| Formula | System | Functional | Remark | ¹¹⁵In quadrupole coupling C_Q (eQV_zz/h) [MHz] | Asymmetry parameter η of the electric field gradient tensor |
|---|---|---|---|---|---|
| amorphous InGaZnO4 of low density (5.24 g/cm³) | In atom (bonded to 6 O; 3.08 Å from the defect) at interstitial H (charge -1; as a hydroxyl; nearest metals Ga at 2.4 Å, Zn at 2.5 Å, Zn at 2.5 Å, In at 2.6 Å and In at 3.1 Å) | DFT-r2SCAN | such values missed their lab check, which had only other elements; a learned potential made the glass; metals trap two of the electrons, and in HSE06 such forms are almost never as stable as charge +1; includes a lasting rearrangement of the glass | -184 | 0.82 |